First-principles data

Compound; Symmetry; Theory; Result
C20H15N2OP; P-1; r²SCAN+rVV10 shifted to the HSE06 gap; "n (λ = 589 nm, E at 32° to a) 1.74; refractive index for 589 nm light polarised at an angle of 29° to the b-axis 1.84; refractive index n in the crystallographic c direction at λ = 589 nm 1.97"
Mn3VS8; P63mc; r2SCAN; "Mn local moment 3.11 μ_B; V local moment 1.26 μ_B"
Li3LaAs2; P-3m1; r²SCAN + spin-orbit coupling; "depth of the split-off band below the valence-band maximum 0.27 eV; SOC-induced valence-band spin splitting 0.00 meV; spin-splitting parameter α of the valence band 0.00 eV Å; conduction band spin-splitting energy 0.00 meV; spin-splitting strength α in the conduction band 0.00 eV Å"
C2H6N2S; P-1; r²SCAN+rVV10; "bulk modulus divided by modulus of rigidity 2.20; longitudinal sound velocity v_L 3.73 km/s; shear sound velocity 1.98 km/s; Debye-averaged speed of sound 2.22 km/s; Debye temperature T_D 311 K; theoretical minimum κ_L 0.95 W/(m·K)"
ScTaFe4; F-43m; r2SCAN; "mean atoms-in-molecules (AIM) charge on Sc 1.49 e; mean atoms-in-molecules (AIM) charge on Ta 0.63 e; mean atoms-in-molecules (AIM) charge on Fe -0.53 e"
SrCa2Rh6P6; Immm; r2SCAN; "volume-specific absorption cross-section σ_abs/V of a small sphere in H₂O (400–700 nm) 20 μm²/μm³; volume-specific absorption cross-section σ_abs/V of a small sphere in H₂O (700–1350 nm) 7.2 μm²/μm³"
KGdS2; R-3m; r²SCAN+rVV10; B_0 48 GPa
Ba4AlSb4; P42/nmc; r²SCAN+rVV10; cell volume per atom 39.6 Å3/atom
PaPuO4; I41/amd; r²SCAN+U; "V_zz(O) 0.86 ×10²¹ V/m²; O quadrupolar asymmetry parameter η_Q 0.75; magnitude of e²qQ/h at the O site 0.529 MHz; highest nuclear quadrupole resonance frequency of oxygen 0.146 MHz"
Mo2Ni3Pt3; Immm; r2SCAN; "μ_0M_s 0.12 T; DOS spin polarization at E_F -12 %"
Sr3ScCrO6; R-3c; r²SCAN+U; "bandgap pressure coefficient α_P -8.6 meV/GPa; theoretical ∂E_g/∂(ln V) 1.04 eV; theoretical volume deformation potential of the minimum direct band gap 0.96 eV; volume dependence of the magnetic moment, ∂ln m/∂ln V 0.12; bulk modulus 122 GPa"
AgIn3Ga; Cmce; r2SCAN; "average atomic basin volume of silver from Bader analysis 20.6 Å³; average atomic basin volume of indium from Bader analysis 24.2 Å³; average atomic basin volume of gallium from Bader analysis 22.1 Å³"
Zr3PdAu2Al3; P-62m; r2SCAN; "mean atoms-in-molecules (AIM) charge on Zr 1.67 e; mean atoms-in-molecules (AIM) charge on Pd -3.13 e; mean atoms-in-molecules (AIM) charge on Au -2.93 e; mean atoms-in-molecules (AIM) charge on Al 1.33 e"
BaAuZnGa2; I-4m2; r2SCAN; B_0 59 GPa
hexagonal K2SiF6; P63mc; r2SCAN; electron band mass 0.56 m_e
TiNi4Ga; C2/m; r2SCAN; "CIELAB lightness L* 78; CIELAB a* 0.00; b* coordinate in CIELAB colour space -5; C*_ab 5"